Computed values

orthorhombic PbCl2 (sheared by +2.25% between the [010] and [100] axes) was studied in rev-vdW-DF2, where its average electron effective mass equals 0.96 m_0. Hf5FeAg4 [P4/mmm] was studied in MACE-MPA-0 (machine-learned potential), where its heat of formation equals -0.02 eV/atom. Within PET-OMat-S (machine-learned potential), Mn2Cu2TeO6 [C2/m] (remark: not the ground state; without LO-TO splitting) is found to have a highest-frequency Γ mode without LO–TO splitting of 622 cm-1. Pt2TiSe5Te [Cm] was studied in r2SCAN+rVV10 (remark: doubtful: the gap is so narrow that the bands may be inverted), where its average electron effective mass equals 1.45 m_0. B2 GaRu ((001) plane strained biaxially by +1.5%, remaining dimensions unchanged) was studied in optB88-vdW (remark: without LO-TO splitting), where its highest-frequency Γ mode without LO–TO splitting equals 196 cm-1. BiAuCs2 [Cmcm] (+3% (100) biaxial strain) was studied in MACE-MPA-0 (machine-learned potential), where its total energy per atom referenced to zero strain equals 6.177 meV/atom and its mean in-plane stress (negative in compression) equals 0.676 GPa. Within SevenNet-l3i5 (machine-learned potential), PtV8 [I4/mmm] is found to have a lowest ω_opt(Γ) (< 0 if imaginary) of 78.79 cm-1. CSe2 [P42/mnm] (at 1 GPa) was studied in HLE17 (remark: doubtful), where its hole effective mass m_h* harmonically averaged over directions equals 0.854 m_0. NbSc4P5 [Immm] was studied in PBEsol+DMFT, where its calculated band-gap energy equals 0.00 eV. Within r2SCAN, Ga4AgCu3Pt8 [Immm] (at a pressure of 10 GPa) is found to have a cell length a of 5.621 angstrom, a b of 6.933 angstrom, a lattice parameter c of 11.25 angstrom, a density ρ of 16.20 g/cc, a mean nearest-neighbour distance of 2.604 angstrom and a minimum distance from Cu to its nearest neighbors of 2.578 angstrom. Within TASK, RbMnBiCl6 [P312] (remark: doubtful) is found to have a hole effective mass m_h* harmonically averaged over directions of 5.646 m_0. Within rVV10, C6F4I2 [P21/c] ((001) plane strained biaxially by +2%, remaining dimensions unchanged) is found to have an average electron effective mass of 0.64 m_0.